Calculated properties

formula	system	functional	remark	shortest O-Zn bond length between adsorbate and surface [angstrom]	shortest H-bond distance r(H···F), adsorbate O-H donor [angstrom]	largest change in C–O bond distance upon adsorption [angstrom]	largest change in O–H bond distance upon adsorption [angstrom]
iPrOH adsorbed on fluorinated wurtzite ZnO(10-10), with 11.9 F per nm²	molecular adsorbate, areal density 0.75 nm⁻²	r2SCAN+rVV10	the surface is metastable, as it has a lower form; a bond of the surface opens	1.98	1.71	0.033	0.022